rev-vdW-DF2 predicts that Ti$_{2}$ZrNi$_{4}$Sb$_{4}$ [I$\bar{4}$2m, tetragonal] has a calculated band gap of 0.7 eV. GGA-PBEsol gives BeZn4S4Te [R3m] (-1.2% uniaxial strain along [11-20]) a lowest optical phonon at the zone centre (negative if imaginary) of 34.17 cm⁻¹.